Computed values

formula & space group & system & theory & result & observed \\
\hline
PdIn$_2$ & Fm-3m, #225 & - & HSE06 & theoretical band gap 0.0 eV & - \\
YV$_6$Sn$_4$Sb$_2$ & P6/mmm, #191 & spin-paired calculation & r2SCAN & shear modulus 84.8 GPa; Young's modulus 209 GPa & - \\
Nb$_2$S & P4/nmm, #129 & - & r2SCAN & bulk modulus 76 GPa & - \\
Ca$_3$SiBr$_2$ & C2/m, #12 & - & r²SCAN+rVV10 & net moment 0.0 μB per atom & - \\
Ti$_2$TcFe & Fm-3m, #225 & - & r2SCAN & bulk modulus 170 GPa & - \\
tetragonal lanthanum thorium hydride La2ThH6 & I4/mmm & - & r2SCAN & shear modulus 38 GPa; Young's modulus 97 GPa & - \\
hematite (diiron trioxide) & - & - & HSE06 & theoretical least direct gap 3.45 eV & smallest direct gap = 2.58 eV (corundum, photoelectrochemical spectral response) \\
sodium yttrium oxide & C2/c, #15 & - & r2SCAN & energy of formation -3.1 eV per atom & - \\
Cs2VF5 & P4/mmm & - & r²SCAN+U & net moment 0.0 μB per atom & - \\
TlGeS$_2$ & Pnma, #62 & - & HSE06 & theoretical band gap 2.1 eV & - \\
Ta3GaC & Cmcm & - & r2SCAN & density 14.23 g/cm³; energy above competing phases 4 meV/atom; cohesive energy 7.42 eV/atom; states at Fermi level 0.38 per eV per atom & - \\
CaMg3O4 & Cmmm & - & r2SCAN & volume 10 Å³ per atom & - \\